Computed values

## HF adsorbed on fluorinated anatase TiO2(101), with 5.2 terminal F and 5.2 bridging F per nm², coverage 0.86 per nm², intact
r²SCAN+rVV10 results
minimum H···F distance of the F–H···F hydrogen bonds donated by the adsorbate: 1.88 angstrom
largest F-H bond length change upon adsorption: 0.008 angstrom